Calculations on polar o-HfO2 with 12.5% of the cations replaced by Gd and 3.12% of the O sites left vacant as compensation ((001) film at 0% biaxial strain, one quasi-random Hf28Gd4O62 cell, single domain, axis 1 the long one and 3 along the polarization as counted from fluorite) with r2SCAN+rVV10 (remark: not checked against measurements) yield an elastic modulus C44 of 81 GPa, an elastic modulus C55 of 62 GPa and an elastic modulus C66 of 107 GPa.
With PBE0-D3(BJ)//ωB97X-D3(BJ), we obtain for gaseous Co(CO)2(NO)(NH3) (name: amminedicarbonyl(nitrosyl)cobalt) (remark: not checked against measurements; the ion is at best metastable) an adiabatic electron affinity (AEA) of 0.47 eV and a vertical detachment energy of the anion of 1.08 eV.
With non-spin-polarized r2SCAN+rVV10//rev-vdW-DF2, we obtain for the reaction CH2NH* → CH2N* + H* on IrSi(011) (remark: the same calculation in rev-vdW-DF2 missed its lab check; these minima needn't be the lowest) a forward energy barrier measured from the nearest reactant-side minimum along the reaction path of 0.883 eV and a transition-state energy relative to the local minimum just after it on the reaction path of 0.745 eV.
With LAK on r2SCAN geometries, we obtain for a Zn atom (bonded to 4 O; 3.37 Å from the defect) at an O vacancy (charge +2; the missing O was bonded to 2 In and 1 Zn; nearest metals In at 2.1 Å, In at 2.4 Å, Zn at 2.7 Å, Ga at 3.1 Å and Zn at 3.4 Å) in amorphous multicomponent oxide with In, Ga and Zn cations in a mole ratio of 2:1:2 (remark: such values missed their lab check; a learned potential made the glass) a ⁶⁷Zn quadrupole coupling C_Q (eQV_zz/h) of -14.3 MHz.
With r2SCAN, we obtain for an added Li atom in a-Na2Si2O5 (charge +1, mean over cells) (remark: a learned potential made the glass) a Bader charge of Li at the start of migration of 0.90 e, a net spin moment at the start of migration of 0 μ_B, a distance from Li to its nearest atom at the start of migration of 1.86 Å and a host strain energy at the start of the migration path of 1.54 eV.
With ωB97X-D3(BJ), we obtain for gaseous Co(allyl)(CO)3⁺ (doublet, cation of: (allyl)tricarbonylcobalt) a highest integrated spin density on one carbonyl ligand (Hirshfeld partitioning) of 0.03.
Calculations on the gas-phase dissociation HfCl(OH) → Hf(OH) + Cl with ωB97M-V//ωB97X-D3(BJ) (remark: not checked against measurements; the spin-orbit correction may lower a closed shell slightly too much) yield a BDE at 0 K of 5.20 eV.
Calculations on the reaction [C2H3O2]* + Hf(NMe2)4 → NMe2* + [C2H3O2]Hf(NMe2)3 (Hf(NMe2)4 = tetrakis(dimethylamido)hafnium) at a full inhibitor layer of acetic acid (bound by AcOH + NH2* → C2H3O2* + NH3; 4.3 per nm²), less one molecule per cell, on a-Si3N4 slab terminated by NH2 (4.3 nm⁻²) and NH (4.3 nm⁻²) (1.16 nm² cell) with ωB97M-V//r2SCAN+rVV10 (remark: not checked against measurements; its edge-sharing tetrahedra may be unusually reactive; one patch of a glass that a learned potential made; the separated products may be too high; the slab has a lower form) yield a reaction energy to the fully separated products, referenced to the separated reactants of -0.98 eV.